First-principles data

Crystal, Case, Functional, "ν_⊥(B) (lower of two modes perpendicular to the path, fixed host) [cm⁻¹]", Vibrational wavenumber of B in the frozen host (upper of two modes normal to the path) [cm⁻¹]
activated complex for boron diffusion into the (100) face of rhodium, "1.7 B atoms/nm², between its most stable site up to 2.15 Å deep and that 2.15 to 4.3 Å deep", rev-vdW-DF2, 398, 751